According to MACE-MPA-0 (machine-learned potential), ordered GaP$_{0.5}$As$_{0.5}$ in Pmc2$_{1}$, orthorhombic (under uniaxial strain of +3.6% in the [010] direction, other dimensions fixed) has an E$_{strain}$ of 11.02 meV atom⁻¹ and a stress along the uniaxial loading direction (positive for tension) of 4.241 GPa. According to PBE+D3(BJ), ordered W$_{0.5}$Mo$_{0.5}$STe in P3m1, trigonal (-1.5% (0001) biaxial strain) has an E$_{strain}$ of 6.711 meV atom⁻¹ and a mean in-plane normal stress in the tension-positive convention of -3.454 GPa. According to HSE06+D3(BJ)-ATM, InGa3As4 in P-43m (+1.2% biaxial strain in the (001) plane) (remark: doubtful: it includes the strain energy of another functional's geometry) has an E$_{strain}$ of 5.723 meV atom⁻¹. At the DFT (r2SCAN) level, ordered W$_{0.875}$Mo$_{0.125}$ in P-4m2, tetragonal (uniaxial strain ε = -2% along [110]) shows an E$_{strain}$ of 6.790 meV atom⁻¹ and a stress along the uniaxial loading direction (positive for tension) of -6.596 GPa. According to SevenNet-0 (machine-learned potential), PbSiGe2 in P3m1 (-1.5% uniaxial strain along [0001]) has an E$_{strain}$ of 0.691 meV atom⁻¹ and a stress along the uniaxial loading direction (positive for tension) of -0.526 GPa. At the PET-OMAD-S (machine-learned potential) level, layered perovskite strontium pyroniobate in Cmc2$_{1}$, orthorhombic (-0.5% (100) biaxial strain) shows an E$_{strain}$ of 0.318 meV atom⁻¹ and a mean in-plane normal stress in the tension-positive convention of -0.754 GPa. According to r²SCAN0, Cd2 Mg1 Se3 in P3m1, trigonal (uniaxial strain ε = +4.5% along [1-100]) (remark: doubtful: it includes the strain energy of another functional's geometry) has an E$_{strain}$ of 7.079 meV atom⁻¹. At the MACE-MPA-0 (machine-learned potential) level, C1 N4 Si2 in P2$_{1}$/m, monoclinic (under uniaxial strain of +2% in the [010] direction, other dimensions fixed) shows an E$_{strain}$ of 4.708 meV atom⁻¹ and a stress along the uniaxial loading direction (positive for tension) of 8.014 GPa. According to SevenNet-l3i5 (machine-learned potential), a 2D sheet of Mo1 Nb1 S3 Se1 (isotropic in-plane strain of +1%) has an E$_{strain}$ of 2.473 meV atom⁻¹ and an average in-plane stress σ$_{2D}$ (+ tensile, − compressive) of 1.249 N/m. At the DFT-PBEsol level, indium gallium zinc oxide in R3m, rhombohedral (uniaxial strain ε = -1.5% along [0001]) shows an E$_{strain}$ of 1.504 meV atom⁻¹ and a stress along the uniaxial loading direction (positive for tension) of -2.608 GPa. At the PET-OMat-S (machine-learned potential) level, wurtzite beryllium telluride in P6$_{3}$mc, hexagonal (uniaxial strain ε = +0.75% along [11-20]) shows an E$_{strain}$ of 0.392 meV atom⁻¹ and a stress along the uniaxial loading direction (positive for tension) of 0.732 GPa. According to PET-OMAD-S (machine-learned potential), CsSnCl$_{2}$Br perovskite in P4/mmm, tetragonal (+2% (001) biaxial strain) has an E$_{strain}$ of 5.130 meV atom⁻¹ and a mean in-plane normal stress in the tension-positive convention of 1.117 GPa.